At the HSE06 hybrid DFT level, Li2InGaO4 (I-4) shows a theoretical energy gap of 3.9 eV. According to HSE06 hybrid DFT, MgV2O6 (C2/m) (remark: doubtful: the cells may differ in a second way, such as a distortion that only some of them made, so their differences needn't come from the stated change) has a theoretical energy gap of 4.1 eV. According to HSE06 hybrid DFT, Rb2ZnSe2 (Ibam) has a theoretical energy gap of 3.0 eV. At the GW (G0W0 from r2SCAN) level, GaAl2P2Sb (Imm2) shows a theoretical energy gap of 1.7 eV. At the HSEsol+SOC level, InSbGeTe4 (R3m) (+1% (0001) biaxial strain) shows a theoretical energy gap of 0.4 eV. At the HSE06 hybrid DFT level, Ca2PdPtH8 (C2/m) shows a theoretical energy gap of 1.8 eV. At the DFT (PBEsol) level, molybdenum(III) oxide (R-3c) (+1% uniaxial deformation along [11-20]) shows a theoretical energy gap of 0.0 eV. According to HSE06 hybrid DFT, Zr2AuAg (I4/mmm) has a theoretical energy gap of 0.0 eV. At the r2SCAN-L level, SnSiO3 (R-3) shows a theoretical energy gap of 2.3 eV. At the HSE06+D3(BJ) level, SOF2 (P1) shows a theoretical energy gap of 7.0 eV. At the r2SCAN+D3(BJ)-ATM level, AsSeBr (P2_1/m) shows a theoretical energy gap of 1.2 eV. At the DD-RSH-CAM level, LiBeN (P2_1/c) shows a theoretical energy gap of 4.8 eV. At the HSE06 hybrid DFT level, M'-type lutetium tantalate shows a theoretical energy gap of 5.8 eV. According to HSE06+D3, TaS2IBr (P-1) has a theoretical energy gap of 2.4 eV. At the HSE06 hybrid DFT level, BaSrSe2O6 (R-3) (+0.5% uniaxial strain along [1-100]) shows a theoretical energy gap of 5.7 eV. According to WC, NbMo2Al9 (Fmmm) has a theoretical energy gap of 0.0 eV. According to HISS, LiICl (P1) has a theoretical energy gap of 3.1 eV. According to WC, SrCa2Ga2As4 (C2/m) has a theoretical energy gap of 0.0 eV. At the HSEsol level, NiSnF6 (R-3) shows a theoretical energy gap of 5.2 eV. At the r2SCAN meta-GGA level, Li4ZnAs2 (R-3m) shows a theoretical energy gap of 1.0 eV. According to HSE06 hybrid DFT, AgZn2AlSe3S (Cm) has a theoretical energy gap of 2.4 eV. According to DFT (PBEsol), Ca4Sn2Se7S (Pm) (remark: doubtful: the gap is so narrow that the bands may be crossed or inverted) has a theoretical energy gap of 0.0 eV. At the DFT-LDA level, GaSbSe4 (P-42c) (remark: doubtful: it relaxed to a cell whose proportions differ from the given one's by over 8%) shows a theoretical energy gap of 1.0 eV. According to r2SCAN+D3(BJ)-ATM, KNaAsH (P3m1) has a theoretical energy gap of 1.3 eV. At the AM05 level, LaPdGeC (P4/nmm) shows a theoretical energy gap of 0.0 eV. According to r2SCAN meta-GGA, As2O3 (P31c) (at 7.5 GPa) has a theoretical energy gap of 2.8 eV. Experiment gives As2O3 (phase not stated) at ambient pressure a band gap of 4.0 eV (approximate value). At the sX-LDA level, Sn3Ge8Pb (P3m1) (-0.75% (11-20) biaxial strain) shows a theoretical energy gap of 0.0 eV. At the r2SCAN meta-GGA level, Cd6TeSe5 (Cm) shows a theoretical energy gap of 0.8 eV. According to HISS, Zr2Sn (I4/mmm) has a theoretical energy gap of 0.0 eV. At the HSEsol level, Ti3AlC (Pm-3m) (+2.25% uniaxial strain along [110]) shows a theoretical energy gap of 0.0 eV. According to DFT (PBEsol), CdMg4S4Se (I-4m2) (-1.5% biaxial strain in the (110) plane) has a theoretical energy gap of 2.5 eV. According to AM05, RbScO2 (I-42d) (at the lattice parameters of RbAlO2) has a theoretical energy gap of 4.4 eV.